Calculated properties

crystal; symmetry; method; K0 [GPa]
IrSe₂Te; P1; DFT (r2SCAN); 54